Calculated properties

TASK predicts that interstitial H near the interface of Al2SiO5 on GaN(0001) (3.9 Å into the GaN from interface 1, the Ga face, (0001), of GaN against Al2SiO5, bonded to 1 N at charge +1, bonded to 3 Ga at charge -1) (remark: one site in one model; a metastable level in HSE06; the H stays a proton, with its electrons on the stack's own atoms; its depth differs with its charge; the same calculation in HSE06 missed its lab check) has a 0/-1 trap level above the GaN valence band edge of 1.56 eV.

r2SCAN+rVV10 with HSE06 band edges predicts that Ir_As in monoclinic As2Se3 (space group P21/c) (occupying 4e with 3 Se neighbours at an average 2.43 Å) (remark: a lower state may be missing; spin-orbit coupling matters here, and is left out; less sure for a partly filled d or f shell) has a trap level Et − Ev (2-/0) of 1.36 eV and a trap depth Ec − Et (2-/0) of 0.64 eV.

DD-RSH-CAM gives Ba on Zr's site in HfZrO4 (space group P-1) (an ordered alloy) a d_min(Ba–O), q = +4 of 2.43 Å, an off-center displacement of Ba (charge state +4) of 0.39 Å, a d_min(Ba–O), q = 0 of 2.36 Å, an off-center displacement of Ba (charge state 0) of 0.60 Å, a d_min(Ba–O), q = -2 of 2.33 Å and an off-center displacement of Ba (charge state -2) of 0.23 Å.

ωB97M-V/SMD//B3LYP-D4 predicts that the aqueous cleavage of the Si-N bond of SiH(OH)2-NHSiH3 (a cluster model of silicon nitride) by HO2⁻ (keeping its O-O bond) (3 further explicit waters, etchant at 1 mol/L, associative path) (remark: this method missed its lab check; ωB97M-V's Si-N barriers are far below those from measured etch rates) has a Gibbs energy of activation at 25 °C taken as the largest increase from the reactants or any preceding minimum of 36.1 kJ/mol, a log₁₀(k_TST/s⁻¹) per bond (25 °C, [etchant] = 1 M) of 6.5 and a log10 of the bimolecular Eyring rate constant per bond (L mol⁻¹ s⁻¹, 25 °C, dilute limit) of 8.3.